Computed values

We ran LAK on Pb5Ge2Si3 in R3m (remark: doubtful: it includes the strain energy of another functional's geometry) and found that its formation enthalpy is 0.35 eV atom⁻¹.
We ran LAK on GaAuTe2 in I-42d and found that its formation enthalpy is -0.33 eV atom⁻¹.